DFT results

formula, system, method, mean Bader charge (added Cl bonded to 3 Mo) [e], mean Cl-Mo bond length (added Cl bonded to 3 Mo) [Å]
Mo(110) + 4.8 Cl/nm² (adsorbed on the bare surface), surface unit cell of 0.84 nm², r2SCAN+rVV10, -0.64, 2.554